Simulation summary

compound  space group  functional  result
YHf3N4  P6_3/mmc, #194  r2SCAN  mean phonon frequency (Y) 202 cm-1; mean phonon frequency (Hf) 137 cm-1; mean phonon frequency (N) 482 cm-1
NiAl2S4  P4_122, #91  r2SCAN  mean phonon frequency (Ni) 175 cm-1; mean phonon frequency (Al) 301 cm-1; mean phonon frequency (S) 273 cm-1
ZnCoF6  R-3, #148  r2SCAN+U  mean phonon frequency (Zn) 182 cm-1; mean phonon frequency (Co) 386 cm-1; mean phonon frequency (F) 328 cm-1
CaBiSe2F  P4/nmm, #129  r2SCAN+rVV10  mean phonon frequency (Ca) 172 cm-1; mean phonon frequency (Bi) 83 cm-1; mean phonon frequency (Se) 120 cm-1; mean phonon frequency (F) 246 cm-1
strontium zinc oxysulfide  Cmc2_1, #36  r2SCAN  mean phonon frequency (Sr) 129 cm-1; mean phonon frequency (Zn) 164 cm-1; mean phonon frequency (O) 401 cm-1; mean phonon frequency (S) 224 cm-1
IrAsS4  C2/m, #12  r2SCAN+rVV10  mean phonon frequency (Ir) 162 cm-1; mean phonon frequency (As) 192 cm-1; mean phonon frequency (S) 289 cm-1
RbLaF4  Pnma, #62  r2SCAN  mean phonon frequency (Rb) 94 cm-1; mean phonon frequency (La) 146 cm-1; mean phonon frequency (F) 244 cm-1
indium sesquitelluride  Imm2, #44  r2SCAN+rVV10  mean phonon frequency (In) 114 cm-1; mean phonon frequency (Te) 97 cm-1